Computed values

At the HSE06 ΔSCF on r²SCAN+rVV10 geometries level, a C atom (bonded to H and 2 C; one of 5 alike) of intact adsorbed aniline on hydroxylated w-ZnO(0001) with a bridging OH coverage of 5.6 nm⁻² (at a coverage of 0.92/nm²) (remark: not checked against measurements; the slab has an unscreened polarization field; a bond of the surface opens) shows a ΔE_B C 1s vs. gas-phase aniline C bonded to H and 2 C, mean over 5 such atoms of -1.43 eV.
At the rev-vdW-DF2 level, AlCl/Rh(100) (supercell area of 1.16 nm²) shows an eΦ at an adsorbate coverage of 0.9 per nm² of 5.79 eV, a mean Bader charge per adsorbate at 0.9 per nm² of 1.12 e, an eΦ at an adsorbate coverage of 6.9 per nm² of 6.79 eV, a mean Bader charge per adsorbate at 6.9 per nm² of 1.18 e, an eΦ at an adsorbate coverage of 8.6 per nm² of 5.66 eV and a mean Bader charge per adsorbate at 8.6 per nm² of 1.16 e.
According to r²SCAN on HSE06 geometries, the Pt_Ga defect in GaAs (charge 0, spin 3/2, about Td symmetry, nucleus: Pt with 4 As at 2.44 Å, part of the defect and with the most spin) (remark: the ground state is unsure) has a spin density integrated over the atom's Voronoi cell of 0.936 electrons.
At the rev-vdW-DF2//r²SCAN+rVV10 level, the reaction GeH3SiH3(g) → GeH2SiH3* + H* (dissociative adsorption) at the two atoms of one dimer (bare Ge and bare Ge) on otherwise H-covered Ge(001)-2×1 (2.56 nm² cell) (remark: r2SCAN+rVV10 missed its lab check on barriers) shows an activation energy from the adsorbed state of 0.60 eV, a transition state energy with respect to the isolated reactants of 0.11 eV, an activation energy of the reverse reaction of 1.72 eV and an overall reaction barrier, maximum energy rise from any state to a subsequent state of 0.60 eV.
At the RPBE on r²SCAN geometries level, V impurity in Mo₃Si (Pm3̄n, cubic) (Δμ_i ≤ 0 and vacancy E_f ≥ 0 as the only bounds on the rich limits, no limits from other compounds) (remark: the same calculation in r2SCAN missed its lab check) shows an activation energy for Mo-vacancy-mediated diffusion at equilibrium under Mo-rich conditions, referenced to the most stable site of 4.82 eV and an activation energy for Mo-vacancy-mediated diffusion at equilibrium under Si-rich conditions, referenced to the most stable site of 4.42 eV.
According to PBEsol on r²SCAN geometries, the recoil ejection of HfCl3 from the surface of monoclinic HfO₂ (1̄11) slab, initially bare and then modified by exchanging O for 2 Cl (5.3 per nm²) (recoil group: whole HfCl₃, direction: outward normal, Hf-Cl bonds to surface: 3, depth of group's Hf below highest atom: 1.59 Å, cell: 1.31 nm², temperature: 0 K) (remark: not checked against measurements) has an energy to remove a neutral HfCl₃ fragment to infinity without any relaxation of 6.22 eV.
According to harmonic transition-state theory on r²SCAN+rVV10//rev-vdW-DF2, the reaction [CH3][N]1[SiH]2[N]([CH3])[C]12[CH3]* → [CH3][N]1[Si]2[N]([CH3])[C]12[CH3]* + H* on Ni/Si-terminated NiSi(010) (axes b < a < c) (remark: the same calculation in rev-vdW-DF2 missed its lab check on barriers; a pose with a barely broken bond is lower; it probably has a faster way to split) has a log10 of the rate constant of the forward reaction in s⁻¹ at 200 °C of 9.5, a log10 of the rate constant of the forward reaction in s⁻¹ at 300 °C of 10.7 and a log10 of the rate constant of the forward reaction in s⁻¹ at 400 °C of 11.6.
At the r²SCAN+rVV10 level, the reaction Y-O-H* + ZrCl4 → Y-O-ZrCl3* + HCl (next cycle's ligand exchange; following O-H* + YCp3 → O-Y(C5H5)2* + CpH and then O-Y(C5H5)2* + H2O → O-Y(C5H5)(OH)* + CpH and then O-Y(C5H5)(OH)* + H2O → O-Y(OH)2* + CpH; the grafted Y is bonded to three O and one OH of the surface) on α-cristobalite SiO₂(101) surface with 4.9 single silanol groups/nm² (cell area 1.63 nm²) (remark: a surface group had already gained or lost an atom, unlike in the equation; the starting fragment isn't quite the equation's) shows a zero-point energy correction to the activation barrier from the adsorbed state of -0.09 eV, a ΔZPE‡ relative to the separated reactants of -0.03 eV and a ZPE correction to the reaction energy from separated reactants to separated products of -0.07 eV.